| crystal | symmetry | system | theory | remark | result |
|---|---|---|---|---|---|
| AlNbO₆Sr₂ | Fm3̄m | Cu-for-Nb substitution (CuNb), on 1 of 4 sublattice sites | r²SCAN | - | lattice constant a 7.746 Å; mean distance from the doped site to its 6 nearest neighbours 1.907 Å; change in volume per atom -1.669 % |
| AgLaOSe | P4/nmm | (101)-oriented surface, 11.2 Å slab | HISS+SOC | - | calculated band gap 2.25 eV |
| La₂PdZn | P2₁/m | - | PET-MAD-S 1.6 (machine-learned potential) | doubtful: it relaxed to a cell whose proportions differ from the given one's by over 8% | volume 26.3 Å³/atom |
| Al₄AuBa₂Ga₃ | P4̄m2 | La-for-Ba substitution (LaBa), on 1 of 8 sublattice sites | SevenNet-0 (machine-learned potential) | - | substitution energy -0.46 eV |
| CaRuSn | P4/nmm | - | PET-OMAD-S (machine-learned potential) | - | volume 23.0 Å³/atom |
| FeNi₅ | Amm2 | Pt-for-Fe substitution (PtFe), on 1 of 6 sublattice sites | N12 | doubtful: it includes the strain energy of another functional's geometry | substitution energy -0.01 eV |
| O₃OsTl | R3̄ | (112̄0)-oriented surface, 5.4 Å slab | r²SCAN | - | electron affinity 3.35 eV |
| Pd2Te3 | P-3m1 | - | HISS | - | calculated band gap 0.00 eV |
| La₂Ru₂SiSn | P4mm | - | r²SCAN | - | density of states within about 0.4 eV of the Fermi level 0.686 states/eV per atom; shear modulus (Hill average) 34.54 GPa; Young's modulus (Hill average) 89.21 GPa; elastic constant C11 154.7 GPa; elastic constant C12 67.53 GPa; elastic constant C13 37.95 GPa |
| zinc blende TeZn | - | Hf-for-Zn substitution (HfZn), on 1 of 16 sublattice sites | GGA-PBEsol | - | substitution energy 1.99 eV |
| HfPt3S3Se5 | Cm | neutral Se vacancy (site 2 of 5), 24-atom cell, from the pure elements | r2SCAN+D3(BJ) | - | formation energy 1.90 eV |
| AlAs₅BGa₃ | Cm | (010)-oriented surface, 7.7 Å slab | WC | - | ionization energy 5.06 eV |
| In2NP | P3m1 | Te substituting for P (site 1 of 2), 1 in 8 | r²SCAN | - | substitution energy 0.52 eV |
| AuCuNi₂Te₈ | C2/m | - | mBEEF | - | density of states within about 0.4 eV of the Fermi level 0.526 states/eV per atom |
| Br₆CuPd | C2/m | freestanding sheet, number of layers: 2 | HSE12 | - | largest spin moment on one atom 0.615 μB |
| MgPd₄Sb₃Sr₂ | P4̄m2 | - | r²SCAN | - | density of states within about 0.4 eV of the Fermi level 0.407 states/eV per atom |
| CaAgGe2 | - | (010) film, about 8 Å thick (on the ordered crystal's own axes) | DFT-LDA | - | density of states within about 0.2 eV of the Fermi level 0.450 states/eV per atom |
| C₃STi₄ | P6₃/mmc | - | HSE | - | formation energy -1.22 eV/atom |
| InLa₆Zn | I4/mmm | - | GGA-PBEsol | - | volume 30.8 Å³/atom |
| BaO₈RuV₂ | P3̄m1 | (101̄0)-oriented surface, 9.5 Å slab | HSE | doubtful | electron affinity 5.03 eV |
| As₂BGa | I4̄2d | neutral As vacancy defect (VAs), calculated in a cell of 64 atoms | r²SCAN | doubtful: the result may have an error that comes from the set-up or the analysis | mean outward shift of the defect site's first shell of neighbours 0.401 Å |
| MnFe2Ge3 | Cmmm | In substituting for Ge (site 2 of 2), 1 in 18 | r²SCAN | - | substitution energy 0.36 eV |
| PtSi3As2 | P1 | Pd substituting for Pt (site 2 of 2), 1 in 6 | evGW@r2SCAN | - | calculated widest gap near the Fermi level 0.855 eV; calculated gap between filled and empty levels 0.855 eV |
| Lu4Hf3O12 | P-1 | - | HSE12s | - | calculated smallest direct gap 6.503 eV |
| AgBrCl | Cm | freestanding sheet, 1 ML | r2SCAN+D3(BJ) | - | density of states within about 0.2 eV of the Fermi level 0.988 states/eV per atom |
| GaIn₃Sb₄ | Amm2 | - | WC | - | volume 34.8 Å³/atom |
| INaO₆Pd | P312 | (112̄0)-oriented surface, 7.7 Å slab | WC | doubtful: it includes the strain energy of another functional's geometry | surface energy 1.42 J/m2 |
| Cs2HfCl5I | I4mm | - | TPSS | - | hole mass (harmonic mean over directions) 1.037 m_e |
| PdIn | - | (001) film, about 10 Å thick, with Al for the outermost In | r²SCAN | - | density of states within about 0.2 eV of the Fermi level 0.277 states/eV per atom |
| Br₁₈Mg₃Mn₂Sn | P1̄ | - | r²SCAN | - | formation energy -1.14 eV/atom |
| Cd3Zn4S4Se3 | R3m | neutral Se vacancy (site 1 of 3), 42-atom cell | r2SCAN+SOC | - | calculated widest gap near the Fermi level 1.380 eV; calculated gap between filled and empty levels 1.380 eV |
| Nb6PtAl | Pm-3 | Zn substituting for Al, 1 in 4 | r2SCAN+SOC | - | density of states within about 0.4 eV of the Fermi level 1.088 states/eV per atom |